Calculated properties

Within r2SCAN, Au-197 Mossbauer data on Ca2AuGe (P21/m) is found to have a quadrupole splitting (Au) of 4.61 mm/s, a field gradient Vzz (Au) of 39.2 ×10²¹ V/m² and a field gradient's asymmetry (Au) of 0.83.
The 193Ir Mössbauer spectrum of FeIrP (F-43m) was studied in r2SCAN, where its quadrupole splitting (Ir) equals -0.06 mm/s, its field gradient Vzz (Ir) equals -0.42 ×10²¹ V/m² and its field gradient's asymmetry (Ir) equals 0.00.
Within r2SCAN, Ir-193 Mossbauer data on Mg4NiIr (P4/mmm) is found to have a quadrupole splitting (Ir) of 2.22 mm/s, a field gradient Vzz (Ir) of 14.4 ×10²¹ V/m² and a field gradient's asymmetry (Ir) of 0.00.
Within r2SCAN, Au-197 Mossbauer data on Mg4AuZn3 (R-3m) is found to have a quadrupole splitting (Au) of 0.15 mm/s, a field gradient Vzz (Au) of 1.43 ×10²¹ V/m² and a field gradient's asymmetry (Au) of 0.00.
Within r2SCAN, Au-197 Mossbauer data on PrAuAl (Pnma) is found to have a quadrupole splitting (Au) of -0.91 mm/s, a field gradient Vzz (Au) of -7.56 ×10²¹ V/m² and a field gradient's asymmetry (Au) of 0.95.
Within r2SCAN, Au-197 Mossbauer data on Y5AuSe4 (I4/m) is found to have a quadrupole splitting (Au) of -1.72 mm/s, a field gradient Vzz (Au) of -16.2 ×10²¹ V/m² and a field gradient's asymmetry (Au) of 0.00.
Au-197 Mossbauer data on CuAuZn5 (Imma) was studied in r2SCAN, where its quadrupole splitting (Au) equals -1.23 mm/s, its field gradient Vzz (Au) equals -11.6 ×10²¹ V/m² and its field gradient's asymmetry (Au) equals 0.12.
Within r2SCAN, the 197Au Mössbauer spectrum of Ba2Au3Zn6 (P-62m) is found to have a quadrupole splitting (Au) of 2.47 mm/s, a field gradient Vzz (Au) of 21.0 ×10²¹ V/m² and a field gradient's asymmetry (Au) of 0.84.
Within r2SCAN, Ir-193 Mossbauer data on Y3IrAl3GeSi (P-6) is found to have a quadrupole splitting (Ir) of 0.20 mm/s, a field gradient Vzz (Ir) of 1.32 ×10²¹ V/m² and a field gradient's asymmetry (Ir) of 0.00.
Within r2SCAN, Ir-193 Mossbauer data on Zr2Ir2In (P4/mbm) is found to have a quadrupole splitting (Ir) of 2.08 mm/s, a field gradient Vzz (Ir) of 12.5 ×10²¹ V/m² and a field gradient's asymmetry (Ir) of 0.72.
Within r2SCAN, Au-197 Mossbauer data on Zr2AuAl2 (C2/m) is found to have a quadrupole splitting (Au) of 1.90 mm/s, a field gradient Vzz (Au) of 17.6 ×10²¹ V/m² and a field gradient's asymmetry (Au) of 0.29.
Within r2SCAN, Au-197 Mossbauer data on YAu2Al3 (P6/mmm) is found to have a quadrupole splitting (Au) of -1.87 mm/s, a field gradient Vzz (Au) of -17.7 ×10²¹ V/m² and a field gradient's asymmetry (Au) of 0.00.